RPBE//r2SCAN+rVV10 run on initially bare Mo(110), after adsorbing 4.8 Cl per nm², 0.84 nm² cell (remark: r2SCAN+rVV10 missed its lab check on level shifts) finished: work function = 4.33 eV, work function change upon surface modification = -0.05 eV
PBEsol on rescaled r2SCAN geometries run on Ru [P63/mmc], free-standing 0.64 nm thick (0001) film, 3 atomic layers (remark: this method missed its lab check on elements' work functions) finished: work function = 5.10 eV
r2SCAN meta-GGA run on cubic Ir [#225], free-standing (110) slab, 1.77 nm thick,, 13 atomic layers (remark: this method missed its lab check on elements' work functions) finished: work function = 4.93 eV
r2SCAN+rVV10 run on pseudomorphic Al/TiN(111) with a clean, Ti-terminated substrate, 1 monolayer (remark: the slab's magnetism may be an artefact) finished: work function = 4.09 eV, nearest-neighbor distance from the first layer to substrate Ti = 2.80 Å, q_Bader per atom (first layer) = -0.43 e, absolute value of the Hirshfeld-projected spin moment per atom, top layer = 0.00 Bohr magnetons
r2SCAN+rVV10 run on one Ru atom on free-standing graphene with a divacancy whose 4 rim atoms are replaced by O, where it lands, in a periodic sheet of 70 atoms finished: work function of the atom-bearing side = 4.05 eV
r2SCAN+rVV10 run on pseudomorphic Zn on bare TiN(111), ending in Ti, 1 monolayer (remark: the slab's magnetism may be an artefact) finished: work function = 4.43 eV, nearest-neighbor distance from the first layer to substrate Ti = 2.72 Å, q_Bader per atom (first layer) = -0.48 e, absolute value of the Hirshfeld-projected spin moment per atom, top layer = 0.00 Bohr magnetons
r2SCAN+rVV10 run on Cu adatom on a free-standing 1T-TiS2 monolayer with a nearest-neighbour S divacancy across the layer, one vacancy in the top and one in the bottom face, where it lands, in a periodic sheet of 46 atoms finished: work function of the atom-bearing side = 5.55 eV
PBEsol on rescaled r2SCAN geometries run on CoSi2 [Fm-3m], free-standing 1.13 nm thick (110) film, 6 atomic layers, with 5 O atoms/nm² adsorbed in an ordered layer on the top face (remark: this method missed its lab check on elements' work functions) finished: work function Φ averaged over both faces = 5.20 eV
r2SCAN meta-GGA run on cubic Rh [#225], freestanding [110]-oriented nanowire, 0.44 nm in diameter,, 3 atoms per repeat (remark: this method missed its lab check on elements' work functions; the relaxation wasn't fully converged; magnetic here, unlike the bulk, perhaps spuriously) finished: work function = 4.28 eV
RPBE//r2SCAN+rVV10 run on bare TiN(100) following bromine adsorption, 1.4 × 10¹⁴ cm⁻² Br added, 0.71 nm² cell finished: work function = 4.20 eV, work function change upon surface modification = 1.57 eV
rev-vdW-DF2 run on layer of adsorbed CH2CHCH2 on the Si-terminated IrSi(011) slab (axes labelled so that b < a < c), 1.57 nm² cell (remark: lies above a mixture of thinner and denser layers in rev-vdW-DF2) finished: work function at an adsorbate density of 4.4 nm⁻² = 4.07 eV, mean Bader charge per adsorbate at 4.4 per nm² = -0.83 e
RPBE on rescaled r2SCAN geometries run on cubic intermetallic RuAl [#221], freestanding [110]-oriented nanowire, 1.52 nm in diameter,, 58 atoms per repeat, as Al29Ru29 (remark: this method missed its lab check on elements' work functions) finished: work function = 4.22 eV